[optB88-vdW//rev-vdW-DF2] the reaction SiH2I2* → SiH2I* + I* on Si-terminated NiSi2(111) precovered with 1.7 PF3 per nm², 1.15 nm² cell (remark: not checked against measurements; an adsorbed state may be short-lived): Δ_rE for separately adsorbed species = -1.25 eV